Calculations on the fourth transition state in the aqueous cleavage of the Si-O bond of Si(OSiH3)3-OH (a cluster model of SiO2) by NH3 (3 further explicit waters, etchant at 1 mol/L, associative path; at this point: Si-O breaks) with ωB97M-V/SMD//B3LYP-D4 yield a Si-O Wiberg bond order (bond to the leaving group) of 0.24. With ωB97M-V/SMD//B3LYP-D4, we obtain for the intermediate in the aqueous cleavage of the Si-O bond of Si(OH)3-OSi(CH3)3 (a cluster model of a silylated oxide or low-k film) by OH⁻ (3 further explicit waters, etchant at 1 mol/L, associative path; at this point: adduct) a Si-O Wiberg bond order (bond to the leaving group) of 0.62, an IAO partial charge of the central Si of 1.85 e and a partial charge on the leaving oxygen from intrinsic atomic orbital analysis of -1.00 e.